Simulation summary

According to DFT (r2SCAN), Ge-substituted GaAs (F-43m, 3.7% Ge occupancy on the As site, 8.1×10²⁰ cm⁻³) (neutral dopants arranged periodically, fixed undoped r2SCAN cell, without spin-orbit interaction) (remark: the same calculation in HSE06 missed its lab check) has a Burstein–Moss shift of the undoped host at the same hole concentration in the rigid-band approximation of 0.471 eV, an optical effective mass m*_opt (undoped host, rigid bands, same hole concentration) of 0.413 mₑ and an unscreened intraband plasma energy ħω_p of the dopant-free host with the Fermi level rigidly shifted to the same hole density of 1.65 eV. At the DFT (r2SCAN) level, Cd-substituted InP (F-43m, 3.12% Cd occupancy on the In site, 6.1×10²⁰ cm⁻³) (periodically repeated neutral impurity, at the pure host's r2SCAN+rVV10 lattice constants, SOC not included) (remark: the same calculation in HSE06 missed its lab check) shows an optical band gap widening of 0.298 eV, a hole Drude effective mass of 0.518 mₑ and an unscreened Drude plasma energy of 1.28 eV. At the DFT (r2SCAN) level, ZnO (P63mc) with B on 6.25% of the Zn sites (2.6×10²¹ cm⁻³) (periodic array of neutral dopants, at the undoped r2SCAN lattice, no spin-orbit coupling) (remark: the same calculation in HSE06 missed its lab check) shows a BM shift (undoped host, RBA, same electron density n) of 1.998 eV, an electron optical mass (pristine host, rigid-band model, same carrier concentration) of 0.584 mₑ and a rigid-band unscreened plasma energy of the pristine host at equal electron density of 2.50 eV. According to DFT (r2SCAN), InP (F-43m) with Si on 6.25% of the In sites (1.2×10²¹ cm⁻³) (periodic array of neutral dopants, at the undoped r2SCAN+rVV10 lattice, no spin-orbit coupling) (remark: the same calculation in HSE06 missed its lab check) has a BM shift (undoped host, RBA, same electron density n) of 1.125 eV, an electron optical mass (pristine host, rigid-band model, same carrier concentration) of 0.301 mₑ and a rigid-band unscreened plasma energy of the pristine host at equal electron density of 2.37 eV. According to HSE06 on r2SCAN geometries, Mg-substituted InP (F-43m, 3.12% Mg occupancy on the In site, 6.1×10²⁰ cm⁻³) (periodically repeated neutral impurity, at the pure host's r2SCAN+rVV10 lattice constants, SOC not included) (remark: this method missed its lab check) has an optical band gap widening of 0.363 eV, a hole Drude effective mass of 0.507 mₑ and an unscreened Drude plasma energy of 1.29 eV. At the DFT (r2SCAN) level, Te-substituted InP (F-43m, 1.56% Te occupancy on the P site, 3.1×10²⁰ cm⁻³) (periodically repeated neutral impurity, at the pure host's r2SCAN+rVV10 lattice constants, SOC not included) (remark: the same calculation in HSE06 missed its lab check; the sampled k-points may miss some valleys) shows an increase in the optical gap ΔEg,opt (undoped host, equal electron density in jellium) of 0.887 eV, an electron optical effective mass (undoped host, same electron concentration, jellium background) of 0.258 mₑ and an unscreened ωp of the jellium-compensated pristine host at equal electron concentration of 1.28 eV. At the HSE06 on r2SCAN geometries level, Ge (Fd-3m) with B on 3.12% of the Ge sites (1.4×10²¹ cm⁻³) (periodic array of neutral dopants, at the undoped r2SCAN lattice, no spin-orbit coupling, conduction band edge taken at L) (remark: this method missed its lab check) shows an increase in the absorption threshold energy on adding the same number of holes to the undoped host in jellium of 0.869 eV, an optical effective mass of the undoped host with the same number of holes in a jellium background of 0.317 mₑ and a bare plasma energy of the undoped host with the same number of holes in jellium of 2.44 eV. At the LAK on r2SCAN geometries level, F-substituted ZnO (P63mc, O-site dopant fraction 2.08%, dopant density 8.8×10²⁰ cm⁻³) (neutral dopants arranged periodically, fixed undoped r2SCAN cell, without spin-orbit interaction) (remark: the same calculation in HSE06 missed its lab check) shows a BM shift (undoped host, RBA, same electron density n) of 1.140 eV, an electron optical mass (pristine host, rigid-band model, same carrier concentration) of 0.438 mₑ and a rigid-band unscreened plasma energy of the pristine host at equal electron density of 1.67 eV. According to LAK on r2SCAN geometries, S-substituted GaAs (F-43m, 3.7% S occupancy on the As site, 8.1×10²⁰ cm⁻³) (neutral dopants arranged periodically, fixed undoped r2SCAN cell, without spin-orbit interaction) (remark: the same calculation in HSE06 missed its lab check) has a BM shift (undoped host, RBA, same electron density n) of 0.661 eV, an electron optical mass (pristine host, rigid-band model, same carrier concentration) of 0.217 mₑ and a rigid-band unscreened plasma energy of the pristine host at equal electron density of 2.27 eV. According to TASK on r2SCAN geometries, InAs (F-43m) with Ge on 3.12% of the As sites (5.6×10²⁰ cm⁻³) (periodic array of neutral dopants, at the undoped r2SCAN+rVV10 lattice, no spin-orbit coupling) (remark: the same calculation in HSE06 missed its lab check) has an optical band gap widening of 0.308 eV, a hole Drude effective mass of 0.457 mₑ and an unscreened Drude plasma energy of 1.30 eV. At the HSE06 on r2SCAN geometries level, In2O3 (Ia-3) with Cl on 4.17% of the O sites (1.9×10²¹ cm⁻³) (periodic array of neutral dopants, at the undoped r2SCAN lattice, no spin-orbit coupling) (remark: this method missed its lab check) shows a BM shift (undoped host, RBA, same electron density n) of 1.735 eV, an electron optical mass (pristine host, rigid-band model, same carrier concentration) of 0.440 mₑ and a rigid-band unscreened plasma energy of the pristine host at equal electron density of 2.45 eV. At the HSE06 on r2SCAN geometries level, S-substituted InAs (F-43m, 3.7% S occupancy on the As site, 6.6×10²⁰ cm⁻³) (periodically repeated neutral impurity, at the pure host's r2SCAN+rVV10 lattice constants, SOC not included) (remark: this method missed its lab check; the sampled k-points may miss some valleys) shows an increase in the optical gap ΔEg,opt (undoped host, equal electron density in jellium) of 1.487 eV, an electron optical effective mass (undoped host, same electron concentration, jellium background) of 0.231 mₑ and an unscreened ωp of the jellium-compensated pristine host at equal electron concentration of 1.98 eV. According to HSE06 on r2SCAN geometries, Te-substituted InAs (F-43m, 3.12% Te occupancy on the As site, 5.6×10²⁰ cm⁻³) (periodically repeated neutral impurity, at the pure host's r2SCAN+rVV10 lattice constants, SOC not included) (remark: this method missed its lab check) has a BM shift (undoped host, RBA, same electron density n) of 1.467 eV, an electron optical mass (pristine host, rigid-band model, same carrier concentration) of 0.230 mₑ and a rigid-band unscreened plasma energy of the pristine host at equal electron density of 1.83 eV. According to LAK on r2SCAN geometries, C-substituted GaAs (F-43m, 3.7% C occupancy on the As site, 8.1×10²⁰ cm⁻³) (neutral dopants arranged periodically, fixed undoped r2SCAN cell, without spin-orbit interaction) (remark: the same calculation in HSE06 missed its lab check) has an optical band gap widening of 0.144 eV, a hole Drude effective mass of 0.444 mₑ and an unscreened Drude plasma energy of 1.59 eV. At the LAK on r2SCAN geometries level, cubic In2O3 (Ia-3) doped with 1.9×10²¹ cm⁻³ Sn (6.25% of the In sites) (ordered neutral dopants, site CN = 6 (O neighbors), undoped-host lattice (r2SCAN), site sym. -3, w/o SOC) (remark: the same calculation in HSE06 missed its lab check; another form is close in energy, and other methods may prefer it) shows a BM shift (undoped host, RBA, same electron density n) of 1.680 eV, an electron optical mass (pristine host, rigid-band model, same carrier concentration) of 0.463 mₑ and a rigid-band unscreened plasma energy of the pristine host at equal electron density of 2.39 eV. According to DFT (r2SCAN), 1.85 at.% Ga-substituted Ge (Fd-3m, impurity density 8.1×10²⁰ cm⁻³) (non-SOC calculation, ordered array of neutral impurities, host at its undoped r2SCAN lattice constants, conduction band edge defined at L) (remark: the same calculation in HSE06 missed its lab check) has an optical band gap widening of 0.636 eV, a hole Drude effective mass of 0.293 mₑ and an unscreened Drude plasma energy of 1.95 eV. At the LAK on r2SCAN geometries level, Zn-substituted GaN (P63mc, Ga-site dopant fraction 1.39%, dopant density 6.1×10²⁰ cm⁻³) (neutral dopants arranged periodically, fixed undoped r2SCAN cell, without spin-orbit interaction) (remark: the same calculation in HSE06 missed its lab check) shows an optical band gap widening of 0.065 eV. According to TASK on r2SCAN geometries, Ta-doped SnO2 (P42/mnm, 6.25% of Sn sites substituted, 1.7×10²¹ cm⁻³) (neutral dopants arranged periodically, fixed undoped r2SCAN cell, without spin-orbit interaction) (remark: the same calculation in HSE06 missed its lab check; dopant states pin the Fermi level, so the carrier count is an estimate) has a BM shift (undoped host, RBA, same electron density n) of 1.485 eV, an electron optical mass (pristine host, rigid-band model, same carrier concentration) of 0.424 mₑ and a rigid-band unscreened plasma energy of the pristine host at equal electron density of 2.04 eV. At the DFT (r2SCAN) level, Ge (Fd-3m) with Ga on 1.56% of the Ge sites (6.8×10²⁰ cm⁻³) (periodic array of neutral dopants, at the undoped r2SCAN lattice, no spin-orbit coupling, conduction band edge taken at L) (remark: the same calculation in HSE06 missed its lab check) shows a Burstein–Moss shift of the undoped host at the same hole concentration in the rigid-band approximation of 0.637 eV, an optical effective mass m*_opt (undoped host, rigid bands, same hole concentration) of 0.287 mₑ and an unscreened intraband plasma energy ħω_p of the dopant-free host with the Fermi level rigidly shifted to the same hole density of 1.81 eV. According to TASK on r2SCAN geometries, β-Ga2O3 (C2/m) with Ta on 1.67% of the Ga sites (6.3×10²⁰ cm⁻³) (periodic array of neutral dopants, site beside 6 O, at the undoped r2SCAN lattice, no spin-orbit coupling) (remark: the same calculation in HSE06 missed its lab check) has a BM shift (undoped host, RBA, same electron density n) of 0.781 eV, an electron optical mass (pristine host, rigid-band model, same carrier concentration) of 0.406 mₑ and a rigid-band unscreened plasma energy of the pristine host at equal electron density of 1.47 eV. At the DFT (r2SCAN) level, Si-substituted InP (F-43m, 3.7% Si occupancy on the P site, 7.3×10²⁰ cm⁻³) (periodically repeated neutral impurity, at the pure host's r2SCAN+rVV10 lattice constants, SOC not included) (remark: the same calculation in HSE06 missed its lab check) shows a Burstein–Moss shift of the undoped host at the same hole concentration in the rigid-band approximation of 0.359 eV, an optical effective mass m*_opt (undoped host, rigid bands, same hole concentration) of 0.517 mₑ and an unscreened intraband plasma energy ħω_p of the dopant-free host with the Fermi level rigidly shifted to the same hole density of 1.39 eV. According to TASK on r2SCAN geometries, C-substituted GaAs (F-43m, 3.12% C occupancy on the As site, 6.9×10²⁰ cm⁻³) (neutral dopants arranged periodically, fixed undoped r2SCAN cell, without spin-orbit interaction) (remark: the same calculation in HSE06 missed its lab check) has an optical band gap widening of 0.194 eV, a hole Drude effective mass of 0.410 mₑ and an unscreened Drude plasma energy of 1.52 eV. According to HSE06 on r2SCAN geometries, crystalline InGaZnO4 (R3m) at a substitutional Al doping level of 1.4×10²¹/cm³ (Zn-site fraction 11.1%) (crystal with separate Ga and Zn layers, neutral dopants in a periodic supercell, undoped r2SCAN lattice parameters, without SOC) (remark: this method missed its lab check) has a BM shift (undoped host, RBA, same electron density n) of 1.341 eV, an electron optical mass (pristine host, rigid-band model, same carrier concentration) of 0.455 mₑ and a rigid-band unscreened plasma energy of the pristine host at equal electron density of 2.03 eV. According to DFT (r2SCAN), Ge-substituted InAs (F-43m, 3.12% Ge occupancy on the In site, 5.6×10²⁰ cm⁻³) (periodically repeated neutral impurity, at the pure host's r2SCAN+rVV10 lattice constants, SOC not included) (remark: the same calculation in HSE06 missed its lab check; the sampled k-points may miss some valleys) has an increase in the optical gap ΔEg,opt (undoped host, equal electron density in jellium) of 1.417 eV, an electron optical effective mass (undoped host, same electron concentration, jellium background) of 0.237 mₑ and an unscreened ωp of the jellium-compensated pristine host at equal electron concentration of 1.80 eV.